Sc4ZrNb3Al6 [P6mm], (11-22) surface / r2SCAN / E_surf 1.79 J m⁻²